First-principles data

compound & space group & system & method & remark & E_form [eV] \\
\hline
YScInN3 & P3m1, trigonal & neutral v_In (site 2 of 2), supercell size: 36 atoms, reference: pure elements & DFT (LDA) & doubtful: it includes the strain energy of another functional's geometry & 5.53 \\
beta-Mn-type Mo3Al2C & - & neutral v_Mo, supercell size: 24 atoms, reference: pure elements & DFT (PBEsol) & - & 1.99 \\
ordered W0.75Mo0.25Te2 & Pmm2, orthorhombic & neutral v_W (site 2 of 3), supercell size: 24 atoms, reference: pure elements & rev-vdW-DF2 & - & 2.37 \\
ThCr4Al8 & I4/mmm, tetragonal & neutral Th_Al (12-fold site), supercell size: 26 atoms, reference: pure elements & DFT (r2SCAN) & doubtful: it includes the strain energy of another functional's geometry & 2.04 \\
MgMn3Te4 & P-4m2, tetragonal & neutral v_Mn (site 1 of 2), supercell size: 32 atoms, reference: pure elements & DFT (PBEsol) & - & 1.13 \\
Be2GaTi3 & P-3m1, trigonal & neutral Be_Ti (next to 6 Be, 2 Ga and 6 Ti), supercell size: 36 atoms, reference: pure elements & SevenNet-l3i5 (machine-learned potential) & - & 0.82 \\
MnNiTi2O6 & R3, rhombohedral & neutral Mn_Ni, supercell size: 40 atoms, reference: pure elements & DFT (LDA) & doubtful: it includes the strain energy of another functional's geometry & -1.67 \\
InGa3N4 & P63mc & neutral In vacancy, 32-atom cell, from the pure elements & DFT (PBE) & - & 5.32 \\
Hf4CN3 & Cmmm, orthorhombic & neutral v_C, supercell size: 32 atoms, reference: pure elements & DFT (PBEsol) & - & 2.15 \\
Ga2AlN3 & P63mc, hexagonal & neutral v_N (next to 3 Al and 1 Ga), supercell size: 36 atoms, reference: pure elements & DFT (PBE) & - & 5.24 \\
ordered In0.5Ga0.5Se & P-6m2, hexagonal & neutral v_In, supercell size: 32 atoms, reference: pure elements & PBE+D3(BJ) & doubtful & 2.46 \\
Al5BN4P2 & P3m1, trigonal & neutral Al_P (3-fold site), supercell size: 36 atoms, reference: pure elements & PET-OMat-S (machine-learned potential) & - & 2.96 \\
Au2Cu & P-3m1, trigonal & neutral H_i, Au-rich limit, 27-atom supercell & PET-OMAD-S (machine-learned potential) & - & 0.36 \\
Bi2InSbTe6 & - & neutral v_Te (site 5 of 6) in a sheet, supercell size: 20 atoms, reference: pure elements & PET-OMat-S (machine-learned potential) & - & 1.13 \\
Al6N5P & P3m1, trigonal & neutral H_i, supercell size: 36 atoms, reference: pure elements & revPBE & doubtful: it includes the strain energy of another functional's geometry & 0.96 \\
ordered CdSe0.2Te0.8 & Cm, monoclinic & neutral v_Te (site 3 of 4), supercell size: 30 atoms, reference: pure elements & DFT (PBEsol) & - & 2.49 \\
ordered In0.875Al0.125N & Cm, monoclinic & neutral v_N (site 1 of 6), supercell size: 32 atoms, reference: pure elements & r2SCAN+D3(BJ) & doubtful: it includes the strain energy of another functional's geometry & 2.35 \\
ordered W0.75Mo0.25S2 & Pmm2, orthorhombic & neutral v_S (site 1 of 4), supercell size: 24 atoms, reference: pure elements & PBE+D3(BJ) & - & 3.49 \\
rock-salt ZrC & - & neutral v_Zr, C-rich limit, 32-atom supercell & DFT (LDA) & doubtful: it includes the strain energy of another functional's geometry & 7.80 \\
InGa3Al2P6 & R3 & neutral Ga-on-P antisite (site 3 of 4), 24-atom cell, from the pure elements & PBEsol+D3 & doubtful: it includes the strain energy of another functional's geometry & 2.61 \\
ordered Sc0.5Ga0.5N & Pmmn, orthorhombic & neutral N_Ga, supercell size: 32 atoms, reference: pure elements & DFT (r2SCAN) & doubtful: it includes the strain energy of another functional's geometry & 5.37 \\
Ba2SbI & P3m1 & neutral I vacancy, 36-atom cell, from the pure elements & MACE-MPA-0 (machine-learned potential) & - & 3.32 \\
InSbTe3 & P-1 & neutral Sb-on-In antisite, 30-atom cell, from the pure elements & DFT (r2SCAN) & doubtful: it includes the strain energy of another functional's geometry & 0.65 \\
orthorhombic WTe2 & - & neutral v_Te (site 3 of 4), Te-rich limit, 24-atom supercell & PBE+D3(BJ) & - & 3.09 \\
rhombohedral WS2 & - & neutral S_i, W-rich limit, 36-atom supercell & PBE+D3(BJ) & - & 5.58 \\
ordered Si0.5Ge2.5N4 & Pm, monoclinic & neutral v_Ge (site 4 of 5), supercell size: 28 atoms, reference: pure elements & DFT (r2SCAN) & doubtful: it includes the strain energy of another functional's geometry & 9.38 \\
ordered W0.5Mo0.5S0.5Te1.5 & P3m1, trigonal & neutral v_Mo, supercell size: 24 atoms, reference: pure elements & DFT (r2SCAN) & doubtful: it includes the strain energy of another functional's geometry & 3.86 \\
La3YO6 & Cm, monoclinic & neutral Y_La (site 2 of 3), supercell size: 30 atoms, reference: pure elements & r2SCAN+rVV10 & doubtful: it includes the strain energy of another functional's geometry & -0.58 \\
NiFe & Fmmm & neutral Ni vacancy (next to 7 Fe and 5 Ni), 32-atom cell, Ni-rich & DFT (PBEsol) & - & 1.92 \\
ordered Sc0.6In0.4N & C2/m, monoclinic & neutral N_i, supercell size: 30 atoms, reference: pure elements & MACE-MPA-0 (machine-learned potential) & - & 2.91 \\
ordered LiTa0.5Nb0.5O3 & R3, rhombohedral & neutral Nb_Ta, supercell size: 40 atoms, reference: pure elements & DFT (PBEsol) & - & 0.54 \\
Li2AgIn & F-43m & neutral Ag vacancy, 32-atom cell, from the pure elements & rev-vdW-DF2 & doubtful: it includes the strain energy of another functional's geometry & 1.13 \\